Simulation summary

## bare Mo(110) versus amorphous Si3N4 with 4.3 NH2 and 4.3 NH per nm², initial uptake of MoCl5 after the inhibitor aniline (100 Pa; a full layer wherever it stays), precursor at 10 Pa
transition-state theory on rev-vdW-DF2//r2SCAN+rVV10 (no better than guessing on published processes) results
remark: this method missed its lab check on sticking probabilities; first steps on ideal surfaces, not a film's selectivity; one patch of a glass that a learned potential made; the slab has a lower form; this approach missed its lab check on selectivity; uptake on Si3N4 may be too high
log10 of the ratio of the uptake rate on Mo(110) to that on Si3N4 at 400 °C: -2.8